Task: estimate the PBE+U result for SrAl2TiO6 [#155] (at 2.5 GPa).
Answer: electron effective mass 1.23 m_e

Task: estimate the mBJ result for YScInN3 [#8] (+1.5% shear strain between [001] and [010]).
Answer: electron effective mass 0.47 m_e

Q: What does r²SCAN give for MgIn2GeO6 [#187]?
A: The electron effective mass is 0.20 m_e.

Q: What does GGA-PBE give for Si2GeO6 [#21] (-1.6% biaxial strain in the (001) plane)?
A: The electron effective mass is 0.54 m_e.